Computed values

| crystal | space group | case | theory | CBM depth below vacuum [eV] |
|---|---|---|---|---|
| Cd2BeSeTe2(1 0 0) | Imm2, no. 44 | 8.4 Å thick film | DFT-r2SCAN | 3.60 |
| PdRb2I6(1 0 1) | I4/m, no. 87 | 12.7 Å thick film | DFT-PBEsol | 5.00 |
| AlMo2WN4(11-20) | P3m1, no. 156 | 5.9 Å thick film | DFT-HSE06 | 3.59 |
| KRb2OCl(1 1 0) | Cmcm, no. 63 | 11.8 Å thick film | DFT-PBEsol | 1.11 |